Q: What does r2SCAN give for Ga₂Cu₂ZrHf (space group P-6m2, No. 187)?
A: The mean interband ε″ (800–2500 nm) is 32.

Q: What does r2SCAN give for Cu₂YAs₂O₄Te₂ (space group C2/m, No. 12)?
A: The unsigned quadrupole coupling constant (QCC) of O is 5.02 MHz, the highest NQR transition frequency for O is 1.44 MHz, the EFG Vzz (Te) is 7.74 ×10²¹ V/m² and the η of the EFG at Te is 0.88.

Task: estimate the r2SCAN result for Pd₂NiGe₄ (space group R-3m, No. 166).
Answer: ε2 at 0.5 eV excluding the intraband (Drude) term 46, ε2 at 0.75 eV excluding the intraband (Drude) term 53, ε2 at 1 eV excluding the intraband (Drude) term 41, ε2 at 1.25 eV excluding the intraband (Drude) term 25, ε2 at 1.5 eV excluding the intraband (Drude) term 22 and ε2 at 2 eV excluding the intraband (Drude) term 19

Q: What does r2SCAN give for Ga₆ScY (space group P4/mmm, No. 123)?
A: The ε2 at 0.5 eV excluding the intraband (Drude) term is 52, the ε2 at 0.75 eV excluding the intraband (Drude) term is 21, the ε2 at 1 eV excluding the intraband (Drude) term is 18, the ε2 at 1.25 eV excluding the intraband (Drude) term is 33, the ε2 at 1.5 eV excluding the intraband (Drude) term is 43 and the ε2 at 2 eV excluding the intraband (Drude) term is 35.